1. the gas-phase dissociation MoO2Cl2(AsH3)⁺ → MoO2Cl(AsH3) + Cl⁺: ωB97M-V//ωB97X-D3(BJ) (remark: not checked against measurements) dissociation energy at 0 K 7.19 eV
2. CH3CH2CH2CH2 adsorbed on Ir(111): rev-vdW-DF2 shortest bond from adsorbate C to surface Ir 2.14 Å, C-C bond length within the adsorbate 1.52 Å, C-H bond length within the adsorbate 1.14 Å
3. bare Ru(0001), (tert-butylimido)tris(dimethylamido)tantalum adsorbed on a full inhibitor layer of (dimethylamino)trimethylsilane (bound by SiMe3(NMe2) → SiC5H14N* + ½ H2; 1.9 per nm²), 1.57 nm² cell: r²SCAN+rVV10 shortest distance from the molecule's H to an inhibitor's H 2.06 Å, height of the precursor's Ta above the undisturbed layer's top heavy atom 2.9 Å, net Bader charge of the adsorbed molecule 0.00 e
4. amorphous Ga-Zn oxide (Ga:Zn = 5:1), O atom (bonded to 4 Ga; 3.26 Å from the defect) at interstitial H (charge +1; as a hydroxyl; nearest metals Ga at 2.5 Å, Ga at 2.5 Å, Zn at 2.5 Å, Zn at 2.5 Å and Ga at 2.6 Å): HSE06 on r²SCAN geometries (remark: such values missed their lab check; a learned potential made the glass; includes a lasting rearrangement of the glass) quadrupole coupling C_Q of ¹⁷O -2.22 MHz
5. bare alpha-Al<sub>2</sub>O<sub>3</sub> (0001), surface O atom (bonded to 5 Al; 2.2 Å below the adsorbate-free surface's top heavy atom; one of 2 alike) beside reacted CF3COOH (split into C2F3O2 (on Al) and H (on O)), surface coverage 0.73 nm⁻²: PBEsol ΔSCF on r²SCAN+rVV10 geometries (remark: its lab check passed, but had no case like this; other products may be lower) core-level O 1s binding energy (from the vacuum level of the adsorbate-free surface, calibrated to one measured line) 535.87 eV, core-level O 1s binding-energy shift (relative to the substrate's own line) 0.40 eV
6. symmetric Σ33 [1-10] (225) tilt GB of fcc-Cu: r2SCAN meta-GGA (remark: not checked against measurements; the work of separation may be too high; may not be converged; may depend on the cell's size) work of separation 3.11 J/m²
7. pristine MgO (100) facet, surface Mg atom (bonded to 5 O, and to F of the adsorbate; level with the adsorbate-free surface's top heavy atom) beside reacted F2 (split into 2 × F (on Mg)), surface coverage 0.71 nm⁻²: r²SCAN ΔSCF on r²SCAN+rVV10 geometries (remark: its lab check passed, but had no case like this; other products may be lower) core-level Mg 2p3/2 binding-energy shift (relative to the substrate's own line) 1.07 eV, initial-state part of the Mg 2p3/2 shift (relative to the substrate's own line) 0.71 eV, final-state (screening) part of the Mg 2p3/2 shift (relative to the substrate's own line) 0.36 eV
8. Ge(110) covered with hydrogen except at the reacting site, band of the symmetric Si-H stretch of SiH3 bonded to Ge (one mode per cell) at the reacting site after the step SiH4(g) → SiH3* + H* (at two bonded surface atoms (bare Ge and bare Ge)), 1.4 nm² supercell: rev-vdW-DF2 (remark: not checked against measurements; the product may have lower forms) infrared intensity (per cell, field normal to the surface) 31 km/mol